Crystal & Symmetry & System & Theory & Remark & IP [eV] \\
\hline
InAsS₃ & - & neutral V_S (next to 1 As and 2 In) in a sheet, 20-atom cell & DFT-PBEsol & doubtful & 5.49 \\
(100)-oriented SrS₃ surface & Aea2 & 16.9 Å film & optB88-vdW & - & 4.73 \\
(110)-oriented Li₂SiO₃ surface & Cmc2₁ & 9.3 Å film & revTPSS & - & 5.71 \\
Sr₂SnI₆ & C2/m & 2D sheet, 1 layer & HLE17 & - & 7.66 \\
InGa₃TeSe₃ & Cm & 2D sheet, 1 layer & rVV10 & doubtful & 5.49 \\
(100)-oriented Li₂MgTiO₄ surface & I4̄m2 & 10.1 Å film & HSEsol & - & 6.68 \\
CaPb₂O₂Cl₂ & C2/m & 2D sheet, 2 layers & vdW-DF2 & - & 5.99 \\
GeSi3 & P-4m2 & (100) surface, 13.6 Å film, hydrogen-capped & DFT-r2SCAN & - & 4.66 \\
(100)-oriented AgHg₂AlSe₄ surface & I4̄2m & 15.0 Å film & DFT-HSE06 & - & 6.53 \\
(100)-oriented Cd₃Zn₂S₂Te₃ surface & Imm2 & 8.6 Å film & DFT (LDA) & - & 5.28 \\
(110)-oriented RbScO₂ surface & I4̄2d & 6.3 Å film & DFT-HSE06 & - & 5.15 \\
Sc2CF2 & R-3m & sheet, 3 layers & HSE12 & - & 5.51 \\
(001)-oriented InRhO₃ perovskite surface & - & 7.9 Å film & DFT-HSE06 & - & 6.00 \\
WMoS3Se & - & sheet & r²SCAN+SOC & doubtful & 5.93 \\
(001)-oriented UPO₄Cl surface & Cmcm & 7.0 Å film & DFT-PBEsol & - & 4.59 \\
(010)-oriented CsAu₂P surface & Cmcm & 21.6 Å film & DFT-r2SCAN & - & 3.24 \\